## an O vacancy near the interface of SiO2 on 4H-SiC(11-20), 1.7 Å into the amorphous SiO2 from interface 2, at a site bonded to 2 Si
HSE results
remark: one site in one model; one charge is only metastable; this method missed its lab check
Fermi level above the 4H-SiC VBM at which charge states 0 and -1 have equal formation energy: 3.46 eV
E_C − ε(0/-1) of 4H-SiC: -0.32 eV
trap energy E_T − E_V for the 0/-1 transition, with respect to the a-SiO2 valence band: 5.60 eV
conduction band minimum of amorphous SiO2 minus the (0/-1) charge transition level: 1.87 eV